Calculated properties

We ran r2SCAN+U on Sr2FeMoO6 [C2/m] and found that its volume-normalised absorption cross-section of a small spherical particle in water over 400–700 nm is 1.8 μm²/μm³ and its volume-normalised absorption cross-section of a small spherical particle in water over 700–1350 nm is 8.6 μm²/μm³. We ran r²SCAN on CuPdSrSb2 [P4/nmm] and found that its average volume of strontium atoms by Bader partitioning is 19.5 Å³, its average volume of palladium atoms by Bader partitioning is 21.9 Å³, its average volume of copper atoms by Bader partitioning is 16.9 Å³ and its average volume of antimony atoms by Bader partitioning is 28.2 Å³. When TiInPSe5 [C2/m] is calculated with r2SCAN+rVV10, the hole eff. mass (3° from c) is 0.39 mₑ, the hole effective mass at 3° from the normal to the bc plane is 0.90 mₑ and the effective mass of holes in the b direction is 2.6 mₑ. When La2GeO4Se [Pbcm] is calculated with r²SCAN, the average volume of lanthanum atoms by Bader partitioning is 19.0 Å³, the average volume of germanium atoms by Bader partitioning is 7.7 Å³, the average volume of oxygen atoms by Bader partitioning is 13.8 Å³ and the average volume of selenium atoms by Bader partitioning is 34.4 Å³. When Mn2LaC2 [Fddd] is calculated with r2SCAN with spin–orbit coupling, the magnetocrystalline anisotropy constant is 0.26 MJ/m³ and the magnetic anisotropy ΔE is 0.054 meV per magnetic atom. We ran r²SCAN on Pd7Cu4Ag [C2/m] and found that its unscreened free-electron (Drude) plasma energy is 4.22 eV, its minimum unscreened plasma energy over polarizations is 3.82 eV, its −ε′/ε″ (633 nm) is 0.57, its percentage of solar radiation absorbed by an opaque slab is 33 %, its T_lum (film thickness 10 nm) is 26 % and its hyperbolic spectral bandwidth Δ(ħω) is 0.00 eV. We ran r2SCAN+U on K2Na2NbW3O12 [Pmm2] and found that its average volume per atom is 12.2 Å³/atom. When Pb3SbBr3 [P21/m] is calculated with r2SCAN+rVV10, the occupied Sb 5p band center relative to the valence band maximum is -2.02 eV, the bromine 4p occupation number per atom is 5.4 and the occupied Br 4p band center relative to the valence band maximum is -3.39 eV. We ran r2SCAN+rVV10 on SnLa2CaN [P4/mmm] and found that its N(E_F) including spin-orbit coupling is 0.44 per eV per atom. We ran r²SCAN on Ga9Pt2Er3 [Immm] and found that its L* is 80, its a* value is 0.00, its colour coordinate b* is 0.00 and its chroma C* is 1. We ran r²SCAN on ordered V3Ge0.5Si0.5 [Pm-3] and found that its total magnetic moment per atom is 0.17 μ_B/atom. When Al2AuMgLa [Imm2] is calculated with r²SCAN, the real part of the dielectric function at 633 nm is -5.5 and the imaginary part of the relative permittivity at 633 nm is 22.